Simulation summary

RPBE gives a neutral Si vacancy (VSi) in FeSi-type CoSi (32-atom simulation cell) (remark: doubtful: the moment doesn't fit the electron count, so bands are partly filled on this k-mesh) a total spin magnetic moment of the cell of 3.747 Bohr magnetons and a maximum local spin moment of 0.339 Bohr magnetons. GGA-PBEsol gives a N-on-Se substitution (NSe) (site 2 of 2) in Cd₂SeS (P4̄m2, #115) (site fraction 1/6) a calculated widest band gap in the vicinity of the Fermi level of 0.466 eV and a calculated E_LUMO − E_HOMO of 0.000 eV. GGA-PBEsol gives LiAg2NbS4 (P-42m) a bulk elastic modulus of 21 GPa. GGA-PBE predicts that a P-on-Se substitution (PSe) (site 1 of 3) in Pb₂Sn₄S₃Se₃ (Pm, #6) (site fraction 1/6) (remark: doubtful: it includes the strain energy of another functional's geometry) has a substitutional energy of 1.2 eV.